Computed values

tantalum oxide (Ta₂O₅) in Pbam, No. 55
functional: mBJ
calculated largest spacing between adjacent energy levels near the Fermi level: 4.297 eV
calculated HOMO-LUMO gap: 4.297 eV
expt.: Ta2O5 (phase not stated): band gap 4.2 eV (300 K)

magnesium zinc oxide (Mg₄ZnO₅) in Immm, No. 71
functional: PBE+D3
calculated largest spacing between adjacent energy levels near the Fermi level: 3.231 eV
calculated HOMO-LUMO gap: 3.231 eV

beryllium chloride (BeCl₂) in C2/c, No. 15
functional: r2SCAN+rVV10
calculated largest spacing between adjacent energy levels near the Fermi level: 7.012 eV
calculated HOMO-LUMO gap: 7.012 eV

O₈SiZr₃ in Cmmm, No. 65, neutral vacant Zr site (site 1 of 2), supercell of 24 atoms
functional: WC
calculated largest spacing between adjacent energy levels near the Fermi level: 1.919 eV
calculated HOMO-LUMO gap: 0.000 eV

KNaLi2Se2 in P4mm, P substituting for Se (site 1 of 2), under +1% of biaxial strain in the (001) plane, 6.25% P
functional: HSE06
calculated largest spacing between adjacent energy levels near the Fermi level: 1.429 eV
calculated HOMO-LUMO gap: 1.223 eV
total spin moment ms of the cell: 1 μB
maximum local spin moment: 0.316 μB

S₃Se₅W₄ in Pm, No. 6, neutral vacant W site (site 2 of 4), supercell of 24 atoms
functional: PBEsol0
calculated largest spacing between adjacent energy levels near the Fermi level: 0.993 eV
calculated HOMO-LUMO gap: 0.993 eV

magnesium gallium aluminum oxide (Mg₂GaAl₃O₈) in R3̄m, No. 166
functional: HSE06@PBE
calculated largest spacing between adjacent energy levels near the Fermi level: 6.345 eV
calculated HOMO-LUMO gap: 6.345 eV

beta-Ge₃N₄
functional: r2SCAN+D3(BJ)
calculated largest spacing between adjacent energy levels near the Fermi level: 2.473 eV
calculated HOMO-LUMO gap: 2.473 eV